crystal; method; valence-band offset (LaP minus Si) [eV]; conduction-band offset (LaP minus Si) [eV]
LaP(100) [Fm-3m] deposited on Si(100) [Fd-3m]; r2SCAN+rVV10 with HSE06 band edges; -0.0547; -1.10